DFT results

1. antiparallel bilayer of GaSe-type AlTe on InSe midway between AbbA BaaB and AbbA CbbC stacking, stacking sequence read from the bottom up, capital letters denote anions, lattice-matched by strain: rev-vdW-DF2 (remark: not checked against measurements; sensitive to the choice of valence shells) energy relative to AbbA BaaB stacking 15.83 meV per unit cell, distance from the top atomic plane of the lower layer to the bottom atomic plane of the upper layer 3.366 Å
2. antiparallel bilayer of GaSe with its upper layer shifted 5/12 of the cell's long diagonal from AbbA AccA stacking, sites lettered from the bottom, anions in capitals, AbbA BaaB is at 1/3: r2SCAN+rVV10 (remark: not checked against measurements) energy relative to AbbA BaaB stacking 7.71 meV per unit cell, distance from the top atomic plane of the lower layer to the bottom atomic plane of the upper layer 3.380 Å